Simulation summary

formula; symmetry; theory; remark; formation energy [eV atom⁻¹]
KGeNO; Pmmn; MACE-MPA-0 (machine-learned potential); -; -0.69
Zn8SeTe7; P-4m2, #115; PET-OMat-S (machine-learned potential); -; -0.50
Ag2HgPbS2TeSe; P1, #1; LAK; doubtful: it includes the strain energy of another functional's geometry; -0.17
Ti2VMoN2; Imm2; r2SCAN meta-GGA; -; -1.04